crystal, case, method, remark, result
AcOH/W(110) (clean surface), "not dissociated, surface concentration 0.88E14 cm-2", r2SCAN+rVV10, "this method missed its lab check; at best metastable, as a reacted form is lower in r2SCAN+rVV10", adsorption energy E_ads (negative = exothermic) -2.12 eV
low-density amorphous InGaZnO4 (5.24 g/cm³), "Zn atom (bonded to 3 O and 1 H; to 4 O without the defect; 1.75 Å from the defect) at interstitial H (charge -1; as H on metal; nearest metals Ga at 1.6 Å, Zn at 1.7 Å, In at 3.3 Å, Ga at 3.4 Å and In at 3.4 Å)", DFT-r2SCAN, "not checked against measurements; a learned potential made the glass; usually not the lowest form at this charge; without the cell's charged background, about 0.2 eV higher per unit of positive charge; with the core hole its sign may differ", initial-state contribution to the Zn 1s binding energy shift from the average over Zn atoms in the defect-free film 0.57 eV; initial-state Zn 1s core-level binding energy shift relative to the same atom in the defect-free structure 0.52 eV